Computed values

Task: estimate the rev-vdW-DF2 result for the band of the B-O stretch of O bonded to B and Si (one mode per cell) at the reacting site after the step O-SiMe3* + BCl3 → O-BCl2* + SiMe3Cl (earlier: SiMe3(NMe2) binds at O-H and loses NMe2 as HNMe2) on α-cristobalite SiO2(101) surface with 4.9 single silanol groups per nm² (in-plane cell area of 1.6 nm²) (remark: such values missed their lab check in r2SCAN+rVV10; the product may have lower forms).
Answer: harmonic vibrational frequency 1387 cm-1